Calculated properties

crystal  symmetry  case  theory  remark  result  observed
TaAg3  P4/nmm  -  LDA  -  density of states within about 0.2 eV of the Fermi level 0.442 states/eV per atom  -
Sc2TaC2  C2/c  -3% biaxial strain in the (001) plane, other dimensions held  HISS+SOC  -  density of states within about 0.2 eV of the Fermi level 0.229 states/eV per atom; energy relative to the unstrained cell 34.47 meV/atom; mean in-plane stress, positive in tension -13.74 GPa  -
ZrMoSi  P-62m  -  r2SCAN  -  density of states within about 0.2 eV of the Fermi level 1.038 states/eV per atom; energy relative to the Pnma structure 94.84 meV/atom  -
β-brass (CuZn)  Pm-3m  -  LDA (VWN)  -  density of states within about 0.2 eV of the Fermi level 0.244 states/eV per atom; mean Fermi velocity 13.58 10⁵ m/s  -
CoNi3Cu4  P4mm  -  LDA  -  density of states within about 0.2 eV of the Fermi level 0.917 states/eV per atom; spin polarisation near the Fermi level -61.88 %; largest spin moment on one atom 1.684 μB  -
Rb2TlScCl6  P4/mmm  -  PBEsol  -  density of states within about 0.2 eV of the Fermi level 0.151 states/eV per atom  -
Zr5In2Sn  I4/mmm  on the lattice of Ti5In2Sn  r2SCAN  -  density of states within about 0.2 eV of the Fermi level 0.694 states/eV per atom  -
ordered MgZnHf0.5Ti0.5Ir  P-4m2  -  LDA (VWN)  -  density of states within about 0.2 eV of the Fermi level 0.665 states/eV per atom  -
Ti2MoSe2Te4  P3m1  -  LDA  -  density of states within about 0.2 eV of the Fermi level 0.440 states/eV per atom  -
Hf3SiO  Cmcm  +2.25% shear strain between [100] and [010]  BEEF-vdW  -  density of states within about 0.2 eV of the Fermi level 0.292 states/eV per atom  -
Mn6O  P-31m  -  vdW-DF-cx  -  density of states within about 0.2 eV of the Fermi level 1.139 states/eV per atom  -
zirconium tritelluride  P4/mmm  -  LDA  doubtful  density of states within about 0.2 eV of the Fermi level 0.918 states/eV per atom; mean Fermi velocity 4.474 10⁵ m/s  -
LuMg2La  Fm-3m  -  BLYP+U+SOC  -  density of states within about 0.2 eV of the Fermi level 1.079 states/eV per atom  -
AgIn8  I4/mmm  at 2 GPa  WC  -  density of states within about 0.2 eV of the Fermi level 0.436 states/eV per atom  -
Nb3Fe2Cu  P4/mmm  -  PBEsol+SOC  -  density of states within about 0.2 eV of the Fermi level 0.961 states/eV per atom; largest spin moment on one atom 1.149 μB; largest orbital moment on one atom, in size 0.028 μB  -
TiV4Nb  F-43m  -  OFR2  -  density of states within about 0.2 eV of the Fermi level 1.940 states/eV per atom  -
CoNiGe2Si2  R3m  +1% biaxial strain in the (0001) plane  PBEsol  -  density of states within about 0.2 eV of the Fermi level 0.237 states/eV per atom; energy relative to the unstrained cell 2.268 meV/atom; mean in-plane stress, positive in tension 2.613 GPa  -
TiRuNi3Al3  Amm2  -  MS0  -  density of states within about 0.2 eV of the Fermi level 0.611 states/eV per atom  -
MnFe5Ga4  P4/mmm  -  PBEsol  -  density of states within about 0.2 eV of the Fermi level 1.154 states/eV per atom; spin polarisation near the Fermi level -20.36 %; largest spin moment on one atom 2.008 μB  -
Ag4Au5Zn  P2/m  -  WC  -  density of states within about 0.2 eV of the Fermi level 0.272 states/eV per atom  -
ScAu4Sn  F-43m  on the lattice of ScCu4Sn  revTPSS  -  density of states within about 0.2 eV of the Fermi level 0.598 states/eV per atom  -
ordered SrIn0.5Ga1.5Ag2  P-4m2  -  SCAN  -  density of states within about 0.2 eV of the Fermi level 0.430 states/eV per atom  -
Mg3In2Ge3  Immm  -  WC  -  density of states within about 0.2 eV of the Fermi level 0.394 states/eV per atom  -
D022 VPt3  I4/mmm  -  WC  -  density of states within about 0.2 eV of the Fermi level 0.937 states/eV per atom; mean Fermi velocity 3.083 10⁵ m/s; spin polarisation near the Fermi level 29.73 %; largest spin moment on one atom 0.598 μB  VPt3 (phase not stated): ordered moment 1 μB (for V, 1.7 K, atomically ordered)
Ru5CoNi2  I4/mmm  at 4 GPa  LDA (VWN)  -  density of states within about 0.2 eV of the Fermi level 1.224 states/eV per atom; spin polarisation near the Fermi level -7.16 %; largest spin moment on one atom 1.049 μB  -
ZnSbAs  P3m1  -4.5% biaxial strain in the (0001) plane, other dimensions held  LDA  -  density of states within about 0.2 eV of the Fermi level 0.334 states/eV per atom; mean Fermi velocity 10.42 10⁵ m/s  -
FeCoNi2  I4/mmm  -  WC  -  density of states within about 0.2 eV of the Fermi level 0.659 states/eV per atom; mean Fermi velocity 3.454 10⁵ m/s; spin polarisation near the Fermi level -53.33 %; largest spin moment on one atom 2.782 μB  -
NbVN2  Pmm2  -  TPSS  -  density of states within about 0.2 eV of the Fermi level 0.124 states/eV per atom  -
RuCu2  P-3m1  on the lattice of NiCu2  LAK  -  density of states within about 0.2 eV of the Fermi level 0.712 states/eV per atom; mean Fermi velocity 4.895 10⁵ m/s  -
MgTiCdGa  Pmmm  -1.5% biaxial strain in the (010) plane  HSE06  -  density of states within about 0.2 eV of the Fermi level 0.306 states/eV per atom; mean Fermi velocity 6.381 10⁵ m/s  -
TaCu5  Cmmm  -  PBEsol  -  density of states within about 0.2 eV of the Fermi level 0.614 states/eV per atom; shear modulus (Hill average) 50.16 GPa; Young's modulus (Hill average) 137.5 GPa; Poisson's ratio (Hill average) 0.370; longitudinal speed of sound in a polycrystal 4.709 km/s; transverse speed of sound in a polycrystal 2.137 km/s  -
ScHf4Fe5  P4/mmm  -  MS-B86bl  -  density of states within about 0.2 eV of the Fermi level 0.238 states/eV per atom  -